First-principles data

HSE06 gives orthorhombic BaCaBi2O4I2 [Amm2, orthorhombic] a theoretical smallest direct gap of 4.184 eV. SevenNet-l3i5 (machine-learned potential) predicts that tetragonal Ba2IrZnN [P4/mmm, tetragonal] has an elastic constant C44 of 19.90 GPa, a Poisson's ratio (Hill average) of 0.290, a longitudinal speed of sound in a polycrystal of 3.706 km/s, a transverse speed of sound in a polycrystal of 2.014 km/s and an elastic Debye temperature of 227.9 K. r²SCAN predicts that triclinic Cd4Zn2Se2Te3S [P1, triclinic] has a volume of 28.9 Å³/atom. HSE06 gives tetragonal HfTiSi [I4/mmm, tetragonal] a density of states within about 0.2 eV of the Fermi level of 0.695 states/eV per atom, a shear modulus (Hill average) of 53.59 GPa, a Young's modulus (Hill average) of 143.4 GPa, an elastic constant C11 of 176.4 GPa, an elastic constant C12 of 157.8 GPa and an elastic constant C13 of 87.36 GPa.